First-principles data

- germanium (111) surface, fully chlorine-terminated with one Cl per top Ge atom, after adsorbing 6.4 Cl per nm², 1.25 nm² cell: r2SCAN+rVV10 (remark: a rebuilt layer, which a real surface needn't reach; from a provisional projection) ⟨ICOHP⟩ of intact Ge–Ge back bonds, before modification, surface Ge sites taking up 1 added Cl -5.25 eV, post-modification mean ICOHP of surviving Ge-Ge back bonds at surface Ge bonded to 1 added Cl -4.78 eV